MS2 predicts that tetragonal ordered Hf0.5Ti1.5P [I4mm] has a density of electronic states g(E) within roughly 0.4 eV on either side of the Fermi level of 0.575 states/eV per atom. r2SCAN+D3(BJ) predicts that a 2D form of trigonal GeSeTe [P3m1] (3-layer) (remark: doubtful) has a work function φ of 5.31 eV. HSE predicts that orthorhombic ZnCdMgS3 [Imm2] has a ΔE_f of -1.06 eV atom⁻¹. r²SCAN gives the (100) surface of HfNbTi2O8 [Cmmm] (9.9 Å film) an average nearest-neighbor distance of 1.938 Å, a film thickness measured between the outermost atomic centers of 9.108 Å and a separation of the closest pair of atoms of 1.821 Å. r²SCAN gives the (010) monoclinic Si3CSn2 surface [Cm] (5.8 Å thick film) a surface formation energy of 1.13 J m-2. HSE predicts that the (10-10) trigonal Al2Ir3Mn surface [P-3m1] (14.7 Å thick film) has a theoretical band-gap energy of 0.00 eV. HSE gives a He_i^{0} center in rhombohedral Cu3K3P2 [R-3m] (32-atom host supercell) a theoretical widest band gap in the vicinity of the Fermi level of 2.094 eV and a theoretical highest occupied to lowest unoccupied eigenvalue gap of 2.094 eV. DFT-LDA gives tetragonal Ni2CoCr [P4/mmm] a density of electronic states g(E) within roughly 0.4 eV on either side of the Fermi level of 1.343 states/eV per atom, a spin polarisation near the Fermi level of 50.11 % and a maximum local spin moment of 1.519 μB. BLYP predicts that a v_Pt^{0} center (site 1 of 3) in orthorhombic Pt5RhY2 [Pbam] (32-atom cell, μ_i = μ_i(pure element)) (remark: doubtful: it includes the strain energy of another functional's geometry) has a ΔE_f of 0.94 eV. HISS predicts that the (100) tetragonal AgLaOSe surface [P4/nmm] (6.1 Å thick film) (remark: doubtful: it includes the strain energy of another functional's geometry) has a surface formation energy of 0.93 J m-2. WC predicts that MgAg2SnTe2Se2 [Fmm2] (remark: doubtful: it includes the strain energy of another functional's geometry) has a ΔE_f of -0.33 eV atom⁻¹. N12-SX gives the (100) tetragonal Li2KF3 surface [I4/mmm] (9.4 Å thick film) an ionization potential (IP) of 8.50 eV. MACE-MPA-0 (machine-learned potential) predicts that monoclinic RuSbAs [P21/c] has a ΔE_f of -0.30 eV atom⁻¹. PBEsol+D3(BJ) predicts that a 2D form of rhombohedral Bi2S2Se [R-3m] (number of layers: 1) has a theoretical direct gap E_g,dir of 1.563 eV. GGA-PBEsol predicts that an Ir_Ge center in tetragonal GeO2 (1-in-8 replacement) has a theoretical highest occupied to lowest unoccupied eigenvalue gap of 0.000 eV. GGA-PBEsol gives Cr-site vanadium in monoclinic CrCoO4 [C2/c] (1-in-6 replacement) (remark: doubtful: the cell isn't fully relaxed) a substitution energy of -1.71 eV. r2SCAN+rVV10 gives a neutral Se vacancy (site 1 of 7) in TaW3SSe7 [Pm] (24-atom cell) a density of electronic states g(E) within roughly 0.4 eV on either side of the Fermi level of 0.315 states/eV per atom. r2SCAN+rVV10 gives the (001) tetragonal ordered Sc0.5Al0.5N surface [P4/nmm] (8.4 Å thick film) a surface formation energy of 1.31 J m-2. PBEsol+DMFT gives the (110) monoclinic WNiO4 surface [P2/c] (10.6 Å thick film) (remark: not the ground state) a theoretical band-gap energy of 2.90 eV. Experiment gives bulk WNiO4 (wolframite, P2/c) a band gap of 2.97 eV. PBEsol+DMFT predicts that tetragonal NiVBaP2 [I-4m2] has a largest lasting magnetic moment of any d shell in the paramagnetic regime of 0.763 μB, a largest instantaneous d-shell moment m_inst of 1.989 μB and a mass enhancement m*/m of 1.697. r²SCAN predicts that a F_i^{0} center in rhombohedral RaB2PbO6 [R-3] (30-atom host supercell) has a net spin magnetization integrated over the cell of 1 μB and a maximum local spin moment of 0.116 μB. r²SCAN predicts that the (110) surface of La5As4Bi [I4/mmm] (12.4 Å film) has an average nearest-neighbor distance of 3.055 Å, a film thickness measured between the outermost atomic centers of 10.20 Å and a separation of the closest pair of atoms of 3.003 Å. r2SCAN+SOC gives the (101) tetragonal TaAs2 surface [I4/mmm] (9.5 Å thick film) (remark: doubtful: it includes the strain energy of another functional's geometry) a surface formation energy of 0.51 J m-2. r²SCAN predicts that a Sn_Al center in orthorhombic AlGaNiRu [Pmmm] (x_Sn = 25%) has a density of electronic states g(E) within roughly 0.4 eV on either side of the Fermi level of 0.375 states/eV per atom. GGA-PBEsol predicts that Sc5CoGa4 [P4/mmm] (remark: without LO-TO splitting) has a highest-frequency Γ mode without LO–TO splitting of 277 cm⁻¹. r²SCAN gives orthorhombic InAgTeSe [I212121] an incompressibility of 45 GPa. BEEF-vdW gives a (100) slab of Sn6AuPdSb2 (thickness t ≈ 12 Å (ordered-cell indices), Pb substitution at the outermost Sn sites) a work function φ of 3.93 eV. rev-vdW-DF2 predicts that Te substituting for Se in Ni3InSnSe2 [R-3m] (1 in 8) has a density of electronic states g(E) within roughly 0.4 eV on either side of the Fermi level of 0.582 states/eV per atom. SCAN+rVV10 predicts that a H_i^{0} center in rhombohedral CrInO3 [R-3] (40-atom cell, μ_i = μ_i(pure element)) (remark: doubtful: it includes the strain energy of another functional's geometry) has a ΔE_f of 1.98 eV. HSE06+D3(BJ) gives a 2D form of rhombohedral GeP [R3m] (4-layer) (remark: doubtful) an electron affinity χ of 4.39 eV. GGA-PBEsol predicts that tetragonal Ga3Ni2Co2Hf [P-4m2] has an atomic volume of 12.5 Å³/atom. GGA-PBEsol gives Fe substituting for Cu in UCu4Al8 [I4/mmm] (1 in 8) (remark: doubtful) a density of electronic states g(E) within roughly 0.4 eV on either side of the Fermi level of 0.697 states/eV per atom, a spin polarisation near the Fermi level of 51.39 %, a net spin magnetization integrated over the cell of 4.73 μB and a maximum local spin moment of 2.064 μB.